| Compound | Symmetry | Theory | Result | expt. |
|---|---|---|---|---|
| TiLaO$_3$ | Imma, #74 | r2SCAN meta-GGA | density 6.31 g/cm³; cohesive energy 6.94 eV/atom; DOS at the Fermi level 0.361 per eV per atom | - |
| LiH$_2$PO$_4$·H$_2$O | P1, #1 | r²SCAN+D4 | density 2.08 g/cm³; E$_{hull}$ (compound itself excluded from the hull) 37 meV per atom | - |
| NiCrAs | P$\bar{6}$2m, #189 | GGA-PBE | density 7.63 g/cm³; E$_{hull}$ (compound itself excluded from the hull) 13 meV per atom; cohesive energy 4.15 eV/atom; DOS at the Fermi level 0.44 per eV per atom | - |
| β-Mg$_3$As$_2$ | - | GGA-PBE | density 3.42 g/cm³; E$_{hull}$ (compound itself excluded from the hull) 19 meV per atom; cohesive energy 2.70 eV/atom | Mg3As2 (phase not stated): density = 3.148 g/cm³ (298 K, cubic) |